Be-doped rock-salt MgO (8 Be replacing Mg in 16 formula units), lowest arrangement found, stress-free, space group P1, pseudocubic axes a ≤ b ≤ c | PBEsol on r²SCAN+rVV10 geometries (remark: not checked against measurements; the rock-salt cell is probably only metastable; the rock-salt cell is far from its ideal form) | a-axis Born effective charge averaged over the Be atoms 1.70 e | average Z*_bb(Be) 1.74 e | mean Born effective charge Z*_cc of Be 1.77 e | a-axis Born effective charge averaged over the Mg atoms 1.97 e | average Z*_bb(Mg) 2.00 e | mean Born effective charge Z*_cc of Mg 1.98 e
4H-SiC, H_i-C_Si, 4H polytype, charge -1, Cs symmetry, local vibrational mode: the highest of 3, mainly a stretch of C-H | RPBE at r²SCAN's lattice (remark: rough, as the stretch pulls hard on its neighbours) | harm. freq. 2444 1/cm
initially bare Al(100), after adsorbing 25.1 F per nm², removal of one surface atom as Al(g), 1.27 nm² cell | r²SCAN+rVV10 (remark: not checked against measurements; a rebuilt layer, which a real surface needn't reach; an upper bound) | E_rem, lowest value among the sites found, any ligands sourced from the surface 4.54 eV
clean MgO(100) surface, reaction Mg* + AlCl3(g) → [1 Al in Mg's place, with 1 Cl adsorbed]* + MgCl2(g) at a top Mg atom (originally bonded to 5 O), 1.41 nm² cell | r²SCAN+rVV10 (remark: not checked against measurements) | energy change of the conversion reaction -0.61 eV
dissociative electron attachment to gas-phase RhBr2 yielding Br⁻ and RhBr | r²SCAN-D4//ωB97X-D3(BJ) (remark: not checked against measurements) | 0 K thermochemical limit for the reaction -0.38 eV
ZrO2:Mn (Pca2₁, 3.12% cation-site substitution, 1.56% of O sites vacant for charge balance), stress-free, one quasi-random Zr31MnO63 cell | r²SCAN+rVV10 | ECN(Mn) 5.6 | average bond length of Mn 2.162 Å | ECN(Zr) 6.7 | average bond length of Zr 2.143 Å | ECN(O) 3.4 | average bond length of O 2.142 Å
Zr5AlPb3 (P63/mcm, no. 193), r2SCAN structure | HSE06 + Boltzmann transport with a constant relaxation time (remark: the same calculation in r2SCAN missed its lab check on Hall coefficients for a constant mean free path; the mean Hall coefficient's sign depends on the scattering that is assumed; so anisotropic that a polycrystal's value can lie far from the mean) | ordinary R_H at 295 K (H ∥ a, low-field limit, negative if electron-like) -1.20 ×10⁻¹⁰ m³/C | ordinary Hall coefficient R_0 in the low-field limit (T = 295 K, H ∥ c, negative for electrons) 0.014 ×10⁻¹⁰ m³/C | ordinary Hall coefficient R_0 in the weak-field limit at 295 K, averaged over directions (negative for electron-like carriers) -0.798 ×10⁻¹⁰ m³/C
reactant complex of the gas-phase reaction Si(CH3)2(N(CH3)2)2 + Si(NH2)(OSiH3)3 → Si(CH3)2(N(CH3)2)(NHSi(OSiH3)3) + HN(CH3)2, singlet; second reactant: a molecular model of an amino group on oxide; surface modeled: silicon oxynitride | r²SCAN-D4//ωB97X-D3(BJ) (remark: not checked against measurements) | ΔH_298 with respect to the isolated reactants -31.7 kJ mol⁻¹
InGaZnO4 (P2/m), interstitial F next to interstitial H, Ga and Zn ordered in rows, charge +1, spin 1/2, about C1 symmetry, nucleus: O with 1 Ga at 1.91 Å and 2 Zn at 2.01 to 2.02 Å, with the most spin | r²SCAN on HSE06 geometries (remark: a lower, rearranged state exists; in a test radical the isotropic part was over 25% off the all-electron value) | a_iso(¹⁷O) -83.2 MHz | ¹⁷O axial hyperfine parameter b with A∥ = a + 2b -86.3 MHz
W in place of one Ni atom 5.0 Å below the Ni/Si-terminated NiSi(010) surface, axes b < a < c | r²SCAN+rVV10 on rescaled rev-vdW-DF2 geometries (remark: the same calculation in rev-vdW-DF2 missed its lab check on pure metals) | incorporation energy of W in place of Ni with respect to crystalline W and ferromagnetic crystalline Ni 2.33 eV
dissociation step SiF3CH3(a) → CH3(a) + SiF3(a) on the Si-terminated C49-TiSi2(021) slab (bulk cell with a < c < b) | rev-vdW-DF2 | C-Si bond length in the transition state (breaking bond) 2.33 Å | ν_imag of the transition state (magnitude, slab frozen) 511 1/cm | q_ads(TS), net Bader charge -0.46 e | ZPE difference between transition state and initial state -0.06 eV
aqueous conversion of [Cu(C5HF6O2)(H2O)2] (distorted tetrahedral, singlet, ligand bound by 2 carbonyl O) to [Cu(C5HF6O2)(H2O)] (T-shaped, singlet, ligand bound by 2 carbonyl O), balanced by liquid water; ligand, in any protonation state: hexafluoroacetylacetonate | ωB97M-V/SMD//B3LYP-D4 with no outer waters (remark: not checked against measurements) | standard free energy change ΔG° at 25 °C -6.4 kJ mol⁻¹
amorphous-phase Al2SiO5, reaction Si-O + NH3 → Si-NH2 + H-O of one molecule with one Si-O bond, at one 1.66 Å bond picked as typical, with the attacked Si bonded to 4 O, and the leaving O to 1 Si and 2 Al at angles of 106° and 116° to the bond | r²SCAN+rVV10 (remark: this method missed its lab check on reaction energies; a learned potential made the glass; other bonds change too; the search is unsure in glasses with a metal; the attacked bond doesn't fully break) | Δ_rG at 25 °C and gas partial pressures of 1 bar each 1.83 eV | Δ_rG at 400 °C and gas partial pressures of 1 bar each 2.48 eV | Δ_rG at 900 °C and gas partial pressures of 1 bar each 3.30 eV
Hf0.5Zr0.5O2:Er (6.25 cat%) in the monoclinic P21/c phase with compensating V_O on 1.56% of sites, clamped to the polar phase's (111) plane at +2% biaxial strain, in its own lowest orientation, one quasi-random Hf15Zr15Er2O63 cell | r²SCAN+rVV10 (remark: not checked against measurements) | average clamped static dielectric constant 19.2 | ε_⊥ at constant strain (long axis ≈55°, twofold axis ≈55° to the film normal, normal within the obtuse monoclinic angle) 19.7 | average ion-clamped dielectric constant ε_∞ 4.79 | smallest eigenvalue of the static ε_r tensor at zero strain change 16.6 | intermediate principal static κ at fixed strain 20.2 | largest principal static ε_r at constant strain 20.8
atomic C adsorbed on Al/Ni-terminated NiAl(110) precovered with 8.5 CO per nm², 0.94 nm² cell | optB88-vdW//rev-vdW-DF2 (remark: the same calculation in rev-vdW-DF2 missed its lab check on clean surfaces; the surface itself rearranges) | formation energy with CH4(g) and H2(g) as reference states 3.12 eV | E_ads − E_ads(clean surface), positive if weaker 1.12 eV
an interstitial O2 molecule in amorphous In-Ga-Zn oxide (In:Ga:Zn = 2:1:1), at a site beside a void where it rests at charge 0 as a triplet O2 molecule, with O bonded to no metal, and O bonded to no metal | HSE06 (remark: a learned potential made the glass; not checked against measurements, and a related check on crystals missed; one site in one model) | effective correlation energy U 0.45 eV
I-substituted Pd(100) (one host atom replaced in the top layer), I relaxes off the site | RPBE on rescaled rev-vdW-DF2 geometries (remark: the same calculation in rev-vdW-DF2 missed its lab check on pure metals) | incorporation energy of I in place of Pd (I supplied by gaseous HI minus ½ H2, displaced atom going to crystalline Pd) -1.09 eV | segregation energy E_seg with respect to the same type of site at a depth of 3.9 Å (negative if this site is favoured) -1.83 eV
O interstitial in 10:1:1 (In:Ga:Zn) amorphous In-Ga-Zn oxide, at a site where it rests at charge 0 as a peroxide ion, with O bonded to In at 2.29 Å, In at 2.37 Å, and O bonded to Zn at 2.07 Å, In at 2.18 Å, In at 2.30 Å | DD-PBE0 (remark: a learned potential made the glass; not checked against measurements, and a related check on crystals missed; a single hole may be bound too weakly; one site in one model) | effective correlation energy U 0.00 eV
wurtzite AlN with 16.7% Sc on the cation sublattice, (0001) film at -2% biaxial strain, one quasi-random Al40Sc8N48 cell, uniform polarization reversal through the layered hexagonal structure | r2SCAN | half the switched polarization along c 134.2 μC/cm²
one added water molecule (whole or as two hydroxyls) in amorphous In-Ga oxide (In:Ga = 1:2), at a site beside a void where it rests at charge 0 as two hydroxyls, with O bonded to Ga at 1.84 Å, Ga at 1.94 Å, and O bonded to Ga at 1.93 Å, Ga at 2.01 Å | r2SCAN (remark: a learned potential made the glass; not checked against measurements, and a related check on crystals missed; one site in one model) | ΔE(molecule → 2 OH) -1.04 eV
Hf_Ga point defect close to the interface of amorphous Al2O3 on amorphous InGaZnO4, 3.8 Å into the amorphous InGaZnO4 from interface 1 | r2SCAN (remark: one site in one model; shallow levels aren't counted; includes a wider rearrangement of the stack) | lowest-formation-energy charge state across the whole amorphous InGaZnO4 band gap 1 e
clean Ru(0001), reaction [C2H2N3]H* + HfCp(NMe2)3 → [C2H2N3]Hf(C5H5)(NMe2)2* + HNMe2 (HfCp(NMe2)3 = (cyclopentadienyl)tris(dimethylamido)hafnium) at a full inhibitor layer of 1,2,4-triazole (bound by triazole → C2H3N3*; 3.8 per nm²), less one molecule per cell,, 1.57 nm² cell | rev-vdW-DF2//r²SCAN+rVV10 (remark: not checked against measurements) | reaction energy to the adsorbed products, relative to the separated reactants -1.18 eV
zinc blende ZnO with uncompensated vacancies on 2.08% of the O sites, stress-free, Zn48O47 cell | r²SCAN+rVV10 | cell volume normalized per cation site 23.15 Å^3
a-In-Ga-O (In:Ga = 2:1) containing an H_i defect, 180-atom sample no. 5, Fermi level at the conduction band minimum, against ½H2 | r2SCAN (remark: a learned potential made the glass; not checked against measurements) | ΔE_f of the most stable configuration among the sites, q = +1 -1.36 eV | energy of formation at the most favourable site (charge -1, only the hydride included at -1) 1.11 eV
GaN, Cu_Ga defect, charge -1, spin 1/2, about Cs symmetry, nucleus: Ga with 4 N at 1.92 to 1.97 Å, 3.14 Å from the atom with the most spin | PBEsol on HSE06 geometries (remark: not a gapped ground state in this method; the isotropic part lacks core polarization) | isotropic hf interaction constant a of ⁶⁹Ga -20.6 MHz | ⁶⁹Ga anisotropic hyperfine parameter b (A∥ = a + 2b) 1.21 MHz
gas-phase reaction ReCp(CO)2(py) → ReCp(CO)(py) + CO, py: pyridine | a collision-limit estimate on r²SCAN-D4//PBE0-D3(BJ) (remark: not checked against measurements; a ground state's spin is unsure) | log10 k_∞ (s⁻¹), upper bound, 200 °C -14.7 | log10 k_∞ (s⁻¹), upper bound, 300 °C -9.0 | log10 k_∞ (s⁻¹), upper bound, 400 °C -4.9
amorphous SiO2 with 4.1 OH per nm², pentakis(dimethylamido)tantalum adsorbed, 1.45 nm² cell, gas at 10 Pa | transition-state theory on optB88-vdW//r²SCAN+rVV10 (remark: not checked against measurements; one patch of a glass that a learned potential made; the slab has a lower form) | log10 of the fractional coverage of physisorbed or chemisorbed intact molecules in equilibrium with the gas at 250 °C, not counting reactions -2.1
the gas-phase dissociative ionization e⁻ + H3PO3 → HOPHO2⁺ (rearranged) + H + 2 e⁻, parent molecule: phosphonic acid | ωB97M-V//ωB97X-D3(BJ) (remark: not checked against measurements) | 0 K thermochemical limit for the reaction 11.94 eV
the aqueous cleavage of the Si-O bond of Si(OH)2F-OSi(OH)3 (a cluster model of SiO2) by HF, 3 further explicit waters, etchant at 1 mol/L, associative path | ωB97M-V/SMD//B3LYP-D4 (remark: this method missed its lab check) | activation free energy at 25 °C (largest rise from the reactants or any earlier minimum) 37.1 kJ mol⁻¹ | log10 of the per-bond transition state theory rate in s⁻¹ at 25 °C in 1 M etchant 6.3 | Eyring log(k_2/M⁻¹ s⁻¹) per bond at 25 °C and infinite dilution 6.3
an O vacancy near the interface of amorphous SiO2 on amorphous InGaZnO4 (model 2), 0.5 Å into the amorphous SiO2 from interface 2, total charge +1, reaction: H in the O vacancy → the vacancy + H on a nearby anion | r²SCAN + harmonic transition-state theory (remark: one path at one site in one model; the products have a lower arrangement; the end differs between HSE06 and r2SCAN; only H's modes are counted, with one too many at the saddle; no tunnelling; not checked against measurements) | k_H/k_D for the reverse reaction at 125 °C 2.3 | k_H/k_D for the reverse reaction at 400 °C 1.6
monoclinic β-Ga2O3 (C2/m) with 2.78% of the O atoms replaced by Br (1.6×10²¹ cm⁻³), periodic array of neutral dopants, site beside 3 Ga (1 of them tetrahedral), at the undoped r2SCAN lattice, no spin-orbit coupling | HSE06 on r²SCAN geometries (remark: this method missed its lab check; forms that distort the whole host were lower) | Fermi level position above the VBM 5.257 eV | shift of the absorption edge to higher energy 1.131 eV | electron optical effective mass 0.452 m₀ | unscreened plasma frequency 2.20 eV
Si(111) with a full monolayer of H, one bound to each top Si atom, surface Si atom (bonded to H and 2 Si, and to O of the adsorbate; 0.3 Å above the adsorbate-free surface's top heavy atom) beside reacted MoO2Cl2 (split into Cl2MoO (on H and Si) and O (on Si)), coverage 0.87 per nm² | r²SCAN+rVV10 (remark: other products may be lower) | silicon–hydrogen bond length 1.48 Å | bond distance R(Si–Si) 2.32 Å | length of the Si-O bond to the adsorbed species 1.68 Å